We ran PBEsol on CoMn<sub>2</sub>Zn (space group P4mm, tetragonal) (remark: doubtful) and found that its a-axis lattice constant is 2.837 Å, its c-axis length is 5.659 Å, its theoretical density is 8.538 g/cm3, its mean nearest-neighbour distance is 2.417 Å and its shortest interatomic distance is 2.394 Å.
When the Ga<sub>Sn</sub> defect in IrNpSn (space group P-62m, hexagonal) (11.1% Ga-doped) is calculated with PBEsol, the a-axis lattice constant is 7.246 Å, the c-axis length is 3.982 Å, the average bond length at the dopant site (4 nearest neighbors) is 2.657 Å and the lattice volume change on a per-atom basis is -1.153 %.
When the Ti<sub>Ge</sub> defect in inverse Heusler CoFe<sub>2</sub>Ge (1 out of 8) is calculated with r2SCAN (remark: doubtful), the a-axis lattice constant is 5.714 Å, the average bond length at the dopant site (8 nearest neighbors) is 2.483 Å and the lattice volume change on a per-atom basis is 1.317 %.
We ran r2SCAN on the C<sub>H</sub> defect in a sheet of ClHLu (1 out of 8) and found that its a-axis lattice constant is 3.679 Å, its vertical height h between the lowest and highest atoms is 6.104 Å, its average bond length at the dopant site (4 nearest neighbors) is 2.152 Å and its ΔA<sub>atom</sub>/A<sub>atom</sub> is 3.009 %.
We ran r2SCAN on the Sn<sub>Cu</sub> defect in chalcopyrite AlCuS<sub>2</sub> (space group I-42d, tetragonal) (1 out of 10) and found that its a-axis lattice constant is 5.410 Å, its c-axis length is 10.38 Å, its average bond length at the dopant site (4 nearest neighbors) is 2.770 Å and its lattice volume change on a per-atom basis is 3.454 %.
When the Mn<sub>Cu</sub> defect (site 3 of 4) in AlCo<sub>3</sub>Cu<sub>4</sub> (space group P3m1, trigonal) (6.25% Mn-doped) is calculated with r2SCAN, the a-axis lattice constant is 2.554 Å, the c-axis length is 16.60 Å, the average bond length at the dopant site (12 nearest neighbors) is 2.565 Å and the lattice volume change on a per-atom basis is 0.783 %.
When the Sc<sub>Ti</sub> defect in brannerite O<sub>6</sub>Ti<sub>2</sub>U (1 out of 8) is calculated with PBEsol, the a-axis lattice constant is 9.969 Å, the cell length b is 3.737 Å, the c-axis length is 6.804 Å, the average bond length at the dopant site (6 nearest neighbors) is 2.070 Å and the lattice volume change on a per-atom basis is 0.701 %.
We ran r2SCAN on Si substituting for As in NaAg2AsO4 (space group I-42m) (1 in 4) and found that its a-axis lattice constant is 4.882 Å, its c-axis length is 9.883 Å, its average bond length at the dopant site (4 nearest neighbors) is 1.633 Å and its lattice volume change on a per-atom basis is -2.102 %.
We ran r2SCAN on tungsten-site vanadium in Mo<sub>5</sub>W<sub>4</sub> (space group I4/mmm, tetragonal) (25% V-doped) and found that its a-axis lattice constant is 9.413 Å, its c-axis length is 3.140 Å, its average bond length at the dopant site (8 nearest neighbors) is 2.704 Å and its lattice volume change on a per-atom basis is -1.907 %.
We ran r2SCAN on N<sub>2</sub>Sc<sub>3</sub>Sn<sub>2</sub>Zr (space group P3m1, trigonal) and found that its a-axis lattice constant is 3.292 Å and its c-axis length is 14.49 Å.
We ran r2SCAN on a two-dimensional (2D) nanosheet of GeScTe<sub>3</sub> and found that its a-axis lattice constant is 3.964 Å, its cell length b is 7.323 Å and its vertical height h between the lowest and highest atoms is 7.013 Å.
When I<sub>6</sub>InY (space group C2, monoclinic) is calculated with HSE06+D3, the a-axis lattice constant is 7.468 Å, the cell length b is 12.94 Å, the c-axis length is 7.576 Å, the theoretical density is 4.618 g/cm3, the mean nearest-neighbour distance is 2.942 Å and the β angle of the conventional unit cell is 108.6 degrees.
When Ge<sub>4</sub>S<sub>5</sub>Sb<sub>4</sub>Te<sub>5</sub> (space group P1, triclinic) is calculated with rVV10, the a-axis lattice constant is 4.112 Å, the cell length b is 7.073 Å and the c-axis length is 17.74 Å.
When the Cl<sub>O</sub> defect (site 1 of 3) in AsFHfO<sub>4</sub> (space group C2/m, monoclinic) (1 out of 16) is calculated with HSE06, the a-axis lattice constant is 8.822 Å, the cell length b is 6.621 Å, the c-axis length is 6.548 Å, the average distance from the dopant site to its nearest neighbor is 2.336 Å and the lattice volume change on a per-atom basis is 2.534 %.
We ran PBEsol on the Co<sub>Pt</sub> defect in AlPdPt<sub>2</sub> (space group P4/mbm, tetragonal) (1 out of 16) and found that its a-axis lattice constant is 5.309 Å, its c-axis length is 4.099 Å, its average bond length at the dopant site (13 nearest neighbors) is 2.752 Å and its lattice volume change on a per-atom basis is -0.903 %.
We ran r2SCAN on Cd substituting for B in CuBS2 (space group I-42d) (1 in 10) and found that its a-axis lattice constant is 5.024 Å, its c-axis length is 9.328 Å, its average bond length at the dopant site (4 nearest neighbors) is 2.411 Å and its lattice volume change on a per-atom basis is 4.652 %.
When ordered CdS<sub>0.2</sub>Se<sub>0.8</sub> (space group Cm, monoclinic) is calculated with r2SCAN, the a-axis lattice constant is 7.450 Å, the cell length b is 4.307 Å, the c-axis length is 17.75 Å, the theoretical density is 5.360 g/cm3, the mean nearest-neighbour distance is 2.622 Å and the average distance d<sub>avg</sub> from Se to the 4 nearest atoms is 2.650 Å.
We ran r2SCAN on pyrite-type O<sub>2</sub>Sn and found that its a-axis lattice constant is 5.109 Å.
When Hf3Ti2Sb3 (space group P63/mcm) is calculated with r2SCAN, the a-axis lattice constant is 8.219 Å and the c-axis length is 5.515 Å.
When the Mg<sub>Zn</sub> defect in O<sub>6</sub>PtSr<sub>3</sub>Zn (space group R-3c, rhombohedral) (1 out of 4) is calculated with r2SCAN, the a-axis lattice constant is 9.611 Å, the c-axis length is 11.21 Å, the average bond length at the dopant site (6 nearest neighbors) is 2.167 Å and the lattice volume change on a per-atom basis is -0.096 %.
We ran r2SCAN on Au3Sb2 (space group R-3m) and found that its a-axis lattice constant is 4.005 Å, its c-axis length is 24.23 Å, its theoretical density is 12.36 g/cm3, its mean nearest-neighbour distance is 2.804 Å and its shortest interatomic distance is 2.785 Å.
We ran r2SCAN on the Cu<sub>Sn</sub> defect in O<sub>7</sub>Sn<sub>2</sub>Sr<sub>3</sub> (space group Cmcm, orthorhombic) (1 out of 4) and found that its a-axis lattice constant is 20.33 Å, its cell length b is 5.736 Å, its c-axis length is 5.663 Å, its average bond length at the dopant site (6 nearest neighbors) is 1.964 Å and its lattice volume change on a per-atom basis is -3.076 %.
We ran PBEsol on Mn3Fe5 (space group R-3m) (remark: not the ground state; doubtful) and found that its a-axis lattice constant is 2.421 Å and its c-axis length is 47.51 Å.
We ran r2SCAN on AgCaGe<sub>2</sub> (space group Pnma, orthorhombic) and found that its a-axis lattice constant is 6.962 Å, its cell length b is 4.382 Å and its c-axis length is 11.20 Å.